DFT results

[r2SCAN on rescaled RPBE geometries] Ni [Fm-3m, no. 225], migration of the sulfur interstitial, ferromagnetic state (remark: not checked against measurements; this functional tends to overestimate metals' moments): migration barrier for diffusion in three dimensions (without zero-point energy) = 1.06 eV, migration barrier for diffusion in three dimensions (with zero-point energy from RPBE) = 1.04 eV
[PBEsol on rescaled r2SCAN geometries] B2Ti [P6/mmm, no. 191], migration of the chlorine interstitial (remark: not checked against measurements; the barrier for three-dimensional diffusion is at rougher settings; one hop wasn't confirmed by a DFT saddle, so a barrier may be higher): migration barrier for diffusion in three dimensions (without zero-point energy) = 2.27 eV, migration barrier for diffusion in three dimensions (with zero-point energy from r2SCAN) = 2.25 eV
[r²SCAN] WSi2 [I4/mmm], He migration by the interstitial mechanism (remark: not checked against measurements): migration barrier for diffusion in three dimensions (without zero-point energy) = 1.44 eV, migration barrier for diffusion in three dimensions (with zero-point energy) = 1.42 eV
[r²SCAN] Si2V [P6222, no. 180], migration of the helium interstitial (remark: not checked against measurements; reaching this path from the most stable site may cost more): migration barrier for diffusion in three dimensions (without zero-point energy) = 0.35 eV, migration barrier for diffusion in three dimensions (with zero-point energy) = 0.33 eV
[PBEsol on rescaled r2SCAN geometries] B2Hf [P6/mmm, no. 191], migration of the nitrogen interstitial (remark: not checked against measurements; a lower path may have been missed): migration barrier for diffusion in three dimensions (without zero-point energy) = 1.33 eV, migration barrier for diffusion in three dimensions (with zero-point energy from r2SCAN) = 1.31 eV
[PBEsol on rescaled r2SCAN geometries] Hf [P63/mmc], B migration by the interstitial mechanism (remark: the same calculation in r2SCAN missed its lab check on diffusivities): migration barrier for diffusion in three dimensions (without zero-point energy) = 1.99 eV, migration barrier for diffusion in three dimensions (with zero-point energy from r2SCAN) = 1.95 eV